Calculated properties

Boltzmann equation in PET-MAD, on a structure that the potential relaxed and DFT didn't gives Nb1 O5 V1 (P4/n) (temperature: 600) a mean LTC at 600 K (phonon Boltzmann equation, machine-learned force field) of 2.74 W m⁻¹ K⁻¹, a lattice thermal conductivity along the most conductive direction at 600 K from the Boltzmann transport equation with a machine-learned potential of 3.22 W m⁻¹ K⁻¹, a lattice contribution to the thermal conductivity at 600 K, minimized over direction (Boltzmann equation, ML interatomic potential) of 1.77 W m⁻¹ K⁻¹, a lattice thermal conductivity anisotropy ratio κ_max/κ_min at 600 K (BTE, machine-learned potential) of 1.82, an isotopically pure mean κL at 600 K (MLIP, BTE) of 2.74 W m⁻¹ K⁻¹ and a mean relative phonon linewidth at 600 K (BTE, machine-learning potential) of 5.7 %.